Computed values

- HfSiO4 (I41/amd), interstitial Al, in the lowest form on its migration path: HSE06 (remark: not checked against measurements) lowest principal value of the elastic dipole tensor for q = +3, E$_{F}$ = E$_{VBM}$ (positive = expansive) 7.0 eV, middle of the three eigenvalues of the elastic dipole P, charge state q = +3, Fermi level pinned at the VBM, P > 0 for expansion 11.6 eV, largest principal elastic dipole component, q = +3, Fermi level referenced to and set at the VBM (positive sign for lattice dilation) 19.7 eV
- aluminum nitride, complex of Al-site Si and Al-site Si, lowest-energy structure taken separately for each charge: HSE06 (remark: not checked against measurements) algebraically smallest eigenvalue of P$_{ij}$, the elastic dipole tensor, in the 0 charge state (positive if the crystal expands) -4.7 eV, middle principal value of the elastic dipole tensor P$_{ij}$ at q = 0 (positive = expands the crystal) -0.7 eV, largest eigenvalue of the defect force-dipole tensor at charge 0 (positive when the defect expands the lattice) 7.5 eV
- InGaZnO4 (P2/m), N on O's site next to Sn on In's site, with its cations ordered, in its lowest form at each charge: DD-r²SCAN (remark: not checked against measurements) algebraically smallest eigenvalue of P$_{ij}$, the elastic dipole tensor, in the 0 charge state (positive if the crystal expands) -1.8 eV, middle principal value of the elastic dipole tensor P$_{ij}$ at q = 0 (positive = expands the crystal) -1.7 eV, largest eigenvalue of the defect force-dipole tensor at charge 0 (positive when the defect expands the lattice) 1.3 eV
- beta-gallia, complex of a vacant Ga site and Ga-site Ge, lowest-energy structure taken separately for each charge: r2SCAN (remark: not checked against measurements) lowest principal value of the elastic dipole tensor for q = -2, E$_{F}$ = E$_{VBM}$ (positive = expansive) -13.2 eV, middle of the three eigenvalues of the elastic dipole P, charge state q = -2, Fermi level pinned at the VBM, P > 0 for expansion 3.4 eV, largest principal elastic dipole component, q = -2, Fermi level referenced to and set at the VBM (positive sign for lattice dilation) 7.2 eV